1. [VO₃F]²⁻ dianion in the aqueous phase, tetrahedral coordination, spin singlet: B3LYP-D4/C-PCM with no outer waters highest normal-mode frequency (harmonic) 901 cm⁻¹